PBEsol run on Y2MnS4 (Cmc2_1, orthorhombic), ferromagnetic (001) planes stacked antiferromagnetically finished: largest atomic spin magnetic moment = 4.090 μB, E − E_FM (FM-initialized reference) = -9.20 meV per Mn atom